Computed values

At the r²SCAN level, rhombohedral PbHg<sub>2</sub>Zn<sub>2</sub>Se<sub>5</sub> (#160) (remark: doubtful: the gap is so narrow that the bands may be inverted) shows an electron effective mass of 0.06 m₀.
According to r2SCAN+D3(BJ), rhombohedral MoH<sub>3</sub>F<sub>3</sub> (#160) (at 4 GPa) has an electron effective mass of 2.88 m₀.
At the r²SCAN level, wurtzite gallium phosphide (#186) (at 6 GPa) shows an electron effective mass of 0.31 m₀. As measured, GaP (zincblende, F-43m) at ambient pressure has an electron mass of 0.35 m_e (X minimum).
According to r²SCAN, cubic RbVN<sub>2</sub> (#227) has an electron effective mass of 0.25 m₀.